Simulation summary

the aqueous equilibrium [Cr(C2H8NO)(OH)(H2O)4]³⁺ ⇌ [Cr(C2H6NO)(H2O)4]²⁺ + H2O + H⁺, ligand, in any protonation state: ethanolamine; r²SCAN-D4/SMD//B3LYP-D4 with no outer waters and a literature proton hydration energy (remark: the same calculation in ωB97M-V/SMD missed its lab check; the method's mean absolute error on like measurements is 4.0 log units); acid dissociation constant (pKa) at 25 °C -3.0
aqueous dissociation ([Au(C₂HO₄)(H₂O)₃]^2+ = [Au(C₂O₄)(H₂O)₂]^+ + H₂O + H^+), ligand, in any protonation state: oxalate; r²SCAN-D4/SMD//B3LYP-D4 with 12 explicit outer waters (remark: the same calculation in ωB97M-V/SMD missed its lab check; the method's mean absolute error on like measurements is 2.6 log units; a species may have a lower form); acid dissociation constant (pKa) at 25 °C -7.6
[Pb(C₆H₅N₃)(H₂O)₄]2+ = [Pb(C₆H₄N₃)(H₂O)₄]+ + H+ (aqueous), ligand, in any protonation state: benzotriazole; PBE0-D3(BJ)/SMD//B3LYP-D4 with 12 explicit outer waters (remark: the same calculation in ωB97M-V/SMD missed its lab check; the method's mean absolute error on like measurements is 2.2 log units; a structure keeps a stray imaginary mode); acid dissociation constant (pKa) at 25 °C 4.0
the aqueous equilibrium [Sn(C2H3O2)(OH)3(H2O)2] ⇌ [Sn(C2H3O2)(OH)4(H2O)]⁻ + H⁺, ligand, in any protonation state: acetate; r²SCAN-D4/SMD//B3LYP-D4 with no outer waters and a literature proton hydration energy (remark: the same calculation in ωB97M-V/SMD missed its lab check; the method's mean absolute error on like measurements is 4.0 log units); acid dissociation constant (pKa) at 25 °C 3.6
ionization of [Y(C₆H₅O₇)(H₂O)₅] in water to its conjugate base [Y(C₆H₄O₇)(H₂O)₅]⁻ and H⁺, ligand, in any protonation state: citrate; PBE0-D3(BJ)/SMD//B3LYP-D4 with 12 explicit outer waters (remark: the same calculation in ωB97M-V/SMD missed its lab check; the method's mean absolute error on like measurements is 2.2 log units); acid dissociation constant (pKa) at 25 °C 8.8
ionization of [Hf(C₆H₄O₂)₂(H₂O)₃] in water to its conjugate base [Hf(C₆H₄O₂)₂(OH)(H₂O)₂]⁻ and H⁺, ligand, in any protonation state: catecholate; ωB97M-V/SMD//B3LYP-D4 with 12 explicit outer waters (remark: this method missed its lab check; the method's mean absolute error on like measurements is 1.6 log units); acid dissociation constant (pKa) at 25 °C 4.9; standard reaction free energy ΔG° at 25 °C 28.1 kJ mol⁻¹
[Ga(C₁₀H₁₂N₂O₈)]⁻ + H₂O = [Ga(C₁₀H₁₂N₂O₈)(OH)]²⁻ + H⁺ (aqueous), ligand, in any protonation state: ethylenediaminetetraacetate; r²SCAN-D4/SMD//B3LYP-D4 with no outer waters and a literature proton hydration energy (remark: the same calculation in ωB97M-V/SMD missed its lab check; the method's mean absolute error on like measurements is 4.0 log units); acid dissociation constant (pKa) at 25 °C 12.2
formation of [Te(PO₄)(OH)₅]²⁻(aq) and H⁺(aq) from [Te(HPO₄)(OH)₅]⁻(aq), ligand, in any protonation state: phosphate; ωB97M-V/SMD//B3LYP-D4 with 12 explicit outer waters (remark: this method missed its lab check; the method's mean absolute error on like measurements is 1.6 log units); acid dissociation constant (pKa) at 25 °C 3.2; standard reaction free energy ΔG° at 25 °C 18.1 kJ mol⁻¹